Calculated properties

| compound | space group | theory | result |
|---|---|---|---|
| Ag1 F6 Ra2 | #64 | DFT-r2SCAN | mean atoms-in-molecules (AIM) charge on Ag 1.20 e; mean atoms-in-molecules (AIM) charge on Ra 1.77 e; mean atoms-in-molecules (AIM) charge on F -0.79 e |
| Cs2LiHfSb2 | Ibam | r2SCAN+rVV10 | mean atoms-in-molecules (AIM) charge on Cs 0.68 e; mean atoms-in-molecules (AIM) charge on Li 0.87 e; mean atoms-in-molecules (AIM) charge on Hf 1.29 e; mean atoms-in-molecules (AIM) charge on Sb -1.76 e |
| Ag1 In2 Mg3 | #123 | DFT-r2SCAN | mean atoms-in-molecules (AIM) charge on Mg 1.50 e; mean atoms-in-molecules (AIM) charge on Ag -1.79 e; mean atoms-in-molecules (AIM) charge on In -1.36 e |
| Pt1 Y2 Zn3 | #25 | DFT-r2SCAN | mean atoms-in-molecules (AIM) charge on Y 1.72 e; mean atoms-in-molecules (AIM) charge on Pt -1.71 e; mean atoms-in-molecules (AIM) charge on Zn -0.58 e |
| La3Mg3PdIn2 | P-62m | DFT-r2SCAN | mean atoms-in-molecules (AIM) charge on La 1.26 e; mean atoms-in-molecules (AIM) charge on Mg 1.20 e; mean atoms-in-molecules (AIM) charge on Pd -3.02 e; mean atoms-in-molecules (AIM) charge on In -2.18 e |
| Co4Al13 | C2/m | DFT-r2SCAN | mean atoms-in-molecules (AIM) charge on Co -3.96 e; mean atoms-in-molecules (AIM) charge on Al 1.22 e |
| Ga1 N1 Ti3 | #221 | DFT-r2SCAN | mean atoms-in-molecules (AIM) charge on Ti 1.23 e; mean atoms-in-molecules (AIM) charge on Ga -1.63 e; mean atoms-in-molecules (AIM) charge on N -2.06 e |
| Ba2 S4 Si1 | #11 | r2SCAN+rVV10 | mean atoms-in-molecules (AIM) charge on Ba 1.51 e; mean atoms-in-molecules (AIM) charge on Si 2.69 e; mean atoms-in-molecules (AIM) charge on S -1.43 e |
| Nb2PdGa3 | P63/mmc | DFT-r2SCAN | mean atoms-in-molecules (AIM) charge on Nb 0.76 e; mean atoms-in-molecules (AIM) charge on Pd -1.07 e; mean atoms-in-molecules (AIM) charge on Ga -0.15 e |
| Ba3 Sn13 | #38 | DFT-r2SCAN | mean atoms-in-molecules (AIM) charge on Ba 1.23 e; mean atoms-in-molecules (AIM) charge on Sn -0.28 e |
| As2 O1 Sr4 | #11 | r2SCAN+rVV10 | mean atoms-in-molecules (AIM) charge on Sr 1.40 e; mean atoms-in-molecules (AIM) charge on As -2.06 e; mean atoms-in-molecules (AIM) charge on O -1.49 e |
| Ge1 Mn8 | #69 | DFT-r2SCAN | mean atoms-in-molecules (AIM) charge on Mn 0.12 e; mean atoms-in-molecules (AIM) charge on Ge -0.96 e |
| CuZn4 | I4/m | DFT-r2SCAN | mean atoms-in-molecules (AIM) charge on Cu -0.19 e; mean atoms-in-molecules (AIM) charge on Zn 0.05 e |
| Fe1 H1 P1 Sc1 | #129 | DFT-r2SCAN | mean atoms-in-molecules (AIM) charge on Sc 1.69 e; mean atoms-in-molecules (AIM) charge on Fe 0.39 e; mean atoms-in-molecules (AIM) charge on P -1.40 e; mean atoms-in-molecules (AIM) charge on H -0.67 e |
| Cr3 Ni2 Rh6 | #2 | DFT-r2SCAN | mean atoms-in-molecules (AIM) charge on Cr 0.87 e; mean atoms-in-molecules (AIM) charge on Ni -0.07 e; mean atoms-in-molecules (AIM) charge on Rh -0.41 e |
| Ir1 La3 N1 Se1 | #11 | r2SCAN+rVV10 | mean atoms-in-molecules (AIM) charge on La 1.60 e; mean atoms-in-molecules (AIM) charge on Ir -1.77 e; mean atoms-in-molecules (AIM) charge on N -1.65 e; mean atoms-in-molecules (AIM) charge on Se -1.39 e |
| Cl6 Np1 Sn1 Tl1 | #163 | r2SCAN+U | mean atoms-in-molecules (AIM) charge on Tl 0.80 e; mean atoms-in-molecules (AIM) charge on Np 2.11 e; mean atoms-in-molecules (AIM) charge on Sn 1.37 e; mean atoms-in-molecules (AIM) charge on Cl -0.71 e |
| AlICl6 | P21 | r2SCAN+rVV10 | mean atoms-in-molecules (AIM) charge on Al 2.45 e; mean atoms-in-molecules (AIM) charge on I 1.19 e; mean atoms-in-molecules (AIM) charge on Cl -0.61 e |
| L10 PtZn | - | DFT-r2SCAN | mean atoms-in-molecules (AIM) charge on Pt -0.68 e; mean atoms-in-molecules (AIM) charge on Zn 0.68 e |
| Hf1 Mn2 Se6 | #12 | r2SCAN+rVV10 | mean atoms-in-molecules (AIM) charge on Mn 1.15 e; mean atoms-in-molecules (AIM) charge on Hf 2.06 e; mean atoms-in-molecules (AIM) charge on Se -0.73 e |
| Pd1 Zn5 | #65 | DFT-r2SCAN | mean atoms-in-molecules (AIM) charge on Pd -0.64 e; mean atoms-in-molecules (AIM) charge on Zn 0.13 e |
| Cs3CrCl7 | P21/c | r2SCAN+U+rVV10 | mean atoms-in-molecules (AIM) charge on Cs 0.88 e; mean atoms-in-molecules (AIM) charge on Cr 1.75 e; mean atoms-in-molecules (AIM) charge on Cl -0.63 e |
| Ba2 Cu2 Np1 Se5 | #12 | r2SCAN+rVV10 | mean atoms-in-molecules (AIM) charge on Ba 1.44 e; mean atoms-in-molecules (AIM) charge on Cu 0.35 e; mean atoms-in-molecules (AIM) charge on Np 1.84 e; mean atoms-in-molecules (AIM) charge on Se -1.09 e |
| Cr4 In1 Se8 | #216 | DFT-r2SCAN | mean atoms-in-molecules (AIM) charge on In 1.15 e; mean atoms-in-molecules (AIM) charge on Cr 1.25 e; mean atoms-in-molecules (AIM) charge on Se -0.77 e |
| Se9 Ta2 | #15 | r2SCAN+rVV10 | mean atoms-in-molecules (AIM) charge on Ta 1.61 e; mean atoms-in-molecules (AIM) charge on Se -0.36 e |
| monoclinic Li2ZrF6 | #14 | DFT-r2SCAN | mean atoms-in-molecules (AIM) charge on Li 0.92 e; mean atoms-in-molecules (AIM) charge on Zr 2.89 e; mean atoms-in-molecules (AIM) charge on F -0.79 e |
| Bi1 Cl1 O3 Ti1 | #12 | r2SCAN+rVV10 | mean atoms-in-molecules (AIM) charge on Bi 1.98 e; mean atoms-in-molecules (AIM) charge on Ti 2.35 e; mean atoms-in-molecules (AIM) charge on O -1.21 e; mean atoms-in-molecules (AIM) charge on Cl -0.69 e |
| Ce6CdSi2S14 | P3 | DFT-r2SCAN | mean atoms-in-molecules (AIM) charge on Ce 1.93 e; mean atoms-in-molecules (AIM) charge on Cd 0.91 e; mean atoms-in-molecules (AIM) charge on Si 2.71 e; mean atoms-in-molecules (AIM) charge on S -1.28 e |
| Br1 O2 Sb1 Sn1 | #63 | DFT-r2SCAN | mean atoms-in-molecules (AIM) charge on Sn 1.41 e; mean atoms-in-molecules (AIM) charge on Sb 1.91 e; mean atoms-in-molecules (AIM) charge on O -1.31 e; mean atoms-in-molecules (AIM) charge on Br -0.70 e |
| Ge2SeS | Pmc21 | r2SCAN+rVV10 | mean atoms-in-molecules (AIM) charge on Ge 0.77 e; mean atoms-in-molecules (AIM) charge on Se -0.68 e; mean atoms-in-molecules (AIM) charge on S -0.86 e |
| CrUOSe2 | C2/m | DFT-r2SCAN | mean atoms-in-molecules (AIM) charge on Cr 1.28 e; mean atoms-in-molecules (AIM) charge on U 2.11 e; mean atoms-in-molecules (AIM) charge on O -1.33 e; mean atoms-in-molecules (AIM) charge on Se -1.03 e |
| Cr3Si-type V3As | - | DFT-r2SCAN | mean atoms-in-molecules (AIM) charge on V 0.50 e; mean atoms-in-molecules (AIM) charge on As -1.49 e |